DFT (r2SCAN) gives an Al dopant on a Pb site (Al_Pb) in Pb₃La₅ (space group #193) (1 in 12) a lattice parameter a of 9.559 Å, a unit-cell edge length c of 7.154 Å, an avg. dopant–NN distance (11 neighbors) of 3.568 Å and a lattice volume change on a per-atom basis of -0.405 %.

MACE-MPA-0 (machine-learned potential) predicts that SnMn₃ (space group #194) has a V/N of 14 Å³ per atom.

DFT (PBE) gives the (010) surface plane of ordered Sn₀.₅Si₂.₅C (space group #8) (8.9 Å film) a N(E) within ~0.2 eV of EF of 0.245 states/eV per atom.

DFT (r2SCAN) gives a Zn dopant on an Al site (Zn_Al) (next to 8 Al and 4 W) in Al₆WNb (space group #123) (2.08% Zn) a N(E) within ~0.4 eV of EF of 0.349 states/eV per atom.